Calculated properties

Task: estimate the PBEsol ΔSCF on r²SCAN+rVV10 geometries result for a C atom (in C2H6Al; bonded to 3 H and Al; C-Al 1.96 Å) of the adsorbed product of the step O-H* + AlMe3 → O-AlMe2* + CH4 on hydroxylated monoclinic HfO2(-111), with 2.3 terminal OH, 2.3 bridging OH and 2.3 H2O per nm² (coverage 0.76 per nm²) (remark: not checked against measurements; the product may have lower forms).
Answer: C 1s binding energy shift relative to C bonded to 3 H and Al in gas-phase trimethylaluminum -1.42 eV

Task: estimate the r²SCAN ΔSCF on r²SCAN+rVV10 geometries result for a C atom (in a molecule with no bond to the surface; bonded to 2 H, N and C) of intact adsorbed HNEtMe on amorphous SiO2 with 4.1 OH groups/nm² (coverage 0.69 × 10¹⁴ cm⁻²) (remark: not checked against measurements; one small patch, and a learned potential made the glass; the surface is metastable, as it has a lower form; at best metastable, as a reacted form is lower).
Answer: core-level C 1s binding-energy shift (relative to C bonded to 2 H, N and C in gaseous HNEtMe) 0.13 eV, initial-state part of the C 1s shift (relative to C bonded to 2 H, N and C in gaseous HNEtMe) 0.95 eV and final-state (screening) part of the C 1s shift (relative to C bonded to 2 H, N and C in gaseous HNEtMe) -0.82 eV

Task: estimate the PBEsol ΔSCF on r²SCAN+rVV10 geometries result for a C atom (in C3H7O; bonded to H, O and 2 C) of reacted iPrOH (split into C3H7O (on Si) and H (on N)) on beta-Si3N4 (0001) (clean surface) (coverage 0.67 × 10¹⁴ cm⁻²) (remark: not checked against measurements; the surface is metastable, as it has a lower form; other products may be lower).
Answer: core-level C 1s binding-energy shift relative to C bonded to H, O and 2 C in gaseous iPrOH -0.71 eV